Formula & Case & Method & Remark & Result \\
\hline
amorphous Si$_3$N$_4$ surface with 4.3 NH$_2$ nm⁻² and 4.3 NH nm⁻² & reaction RuO4 → RuO4* (in which the surface's Si-N bond parts) at a full inhibitor layer of benzenethiol (bound by PhSH + NH2* → C6H5S* + NH3; 3.4 per nm²), 1.16 nm² supercell, gas pressure 10 Pa & transition-state theory on rev-vdW-DF2//r²SCAN+rVV10 & not checked against measurements; from a constrained structure, not a true saddle; its edge-sharing tetrahedra may be unusually reactive; one patch of a glass that a learned potential made; the final products' energy is unknown; the slab has a lower form; with estimated vibrations & log10(net TOF / s⁻¹) at 150 °C, without competing reactions -33.3; log10(net TOF / s⁻¹) at 250 °C, without competing reactions -26.8; log10(net TOF / s⁻¹) at 350 °C, without competing reactions -22.3 \\
amorphous SiO$_2$ with a surface F density of 4.1 nm⁻² & reaction MoCl5 → MoCl4* + Cl*, 1.45 nm² supercell, gas pressure 10 Pa & transition-state theory on rev-vdW-DF2//r²SCAN+rVV10 & this method missed its lab check on sticking probabilities; one patch of a glass that a learned potential made; the slab has a lower form; with estimated vibrations & log10(net TOF / s⁻¹) at 150 °C, without competing reactions -26.9; log10(net TOF / s⁻¹) at 250 °C, without competing reactions -22.0; log10(net TOF / s⁻¹) at 350 °C, without competing reactions -18.7; log10(net TOF / s⁻¹) at 450 °C, without competing reactions -16.3 \\
Pt (111), bare & reaction Mo(PhEt)2 → C16H19Mo* + H* (by C-H scission; Mo(PhEt)2 = bis(ethylbenzene)molybdenum), 1.07 nm² supercell, gas pressure 10 Pa & transition-state theory on r²SCAN+rVV10 & this method missed its lab check on sticking probabilities; a structure isn't fully relaxed; assumes that the H is carried off; crowded by its periodic images; its electronic state is in doubt; the adsorbed molecule has a nearly broken bond; with estimated vibrations & log10(net TOF / s⁻¹) at 150 °C, without competing reactions 0.6; log10(net TOF / s⁻¹) at 250 °C, without competing reactions 3.3; log10(net TOF / s⁻¹) at 350 °C, without competing reactions 4.1; log10(net TOF / s⁻¹) at 450 °C, without competing reactions 4.0 \\
bare TiN(100) slab & reaction [C2H2N3]* + MoO2Cl2 → Cl* + [C2H2N3]MoO2Cl* at a full inhibitor layer of 1,2,4-triazole (bound by triazole → C2H2N3* + ½ H2; 5.6 per nm²), less one molecule per cell,, 1.78 nm² supercell, gas pressure 10 Pa & transition-state theory on optB88-vdW//r²SCAN+rVV10 & not checked against measurements; in the adsorbed product the ligand only bridges to the surface; the product can fall back, so it assumes a further step that takes 1 s; with estimated vibrations & log10(net TOF / s⁻¹) at 250 °C, without competing reactions 1.8; log10(net TOF / s⁻¹) at 400 °C, without competing reactions 1.1; log10(net TOF / s⁻¹) at 550 °C, without competing reactions -1.1 \\